First-principles data

Q: What does DFT (r2SCAN) give for ScAsS [Pnma, #62]?
A: The formation energy is -1.46 eV per atom.

Task: estimate the DFT (r2SCAN) result for CeZnSbO [P4/nmm].
Answer: formation energy -1.88 eV per atom

Q: What does DFT (r2SCAN) give for WTi2Si2 [P4/mbm, #127]?
A: The formation energy is -0.70 eV per atom.

Task: estimate the r2SCAN+rVV10 result for Zn2CdMg2Te5 [I-4m2, #119].
Answer: formation energy -0.71 eV per atom

Q: What does DFT (r2SCAN) give for Tb2HfAl9 [P4/mmm]?
A: The formation energy is -0.44 eV per atom.

Task: estimate the DFT (r2SCAN) result for CaRuO3 [Pnma].
Answer: formation energy -2.09 eV per atom

Task: estimate the r2SCAN+rVV10 result for Tb3GaTe2 [Immm].
Answer: formation energy -1.35 eV per atom

Q: What does DFT-LDA give for Ca4Ni3C3N2 [C2/m, #12]?
A: The formation energy is -0.53 eV per atom.

Q: What does DFT (r2SCAN) give for CuEr2KSe4 [Cmcm, #63]?
A: The formation energy is -1.75 eV per atom.

Task: estimate the DFT (r2SCAN) result for MnTi3 [Immm, #71].
Answer: formation energy -0.06 eV per atom

Task: estimate the DFT (r2SCAN) result for Pt3Mg2B [P4_332, #212] (spin-restricted).
Answer: formation energy -0.66 eV per atom

Q: What does DFT (r2SCAN) give for AlPa3 [I4/mmm, #139]?
A: The formation energy is -0.13 eV per atom.

Task: estimate the DFT (r2SCAN) result for Zr6C5O [C2/m, #12].
Answer: formation energy -1.38 eV per atom

Q: What does DFT (r2SCAN) give for ZrHfPb2O6 [Cm, #8]?
A: The formation energy is -2.73 eV per atom.

Task: estimate the r2SCAN+rVV10 result for AgInTe2 (silver indium telluride) [P-4m2, #115].
Answer: formation energy -0.32 eV per atom
In the lab, AgInTe2 (I-42d) shows a formation enthalpy of -123 kJ/mol.

Task: estimate the DFT (r2SCAN) result for Fe2Ta4N [Fd-3m, #227].
Answer: formation energy -0.53 eV per atom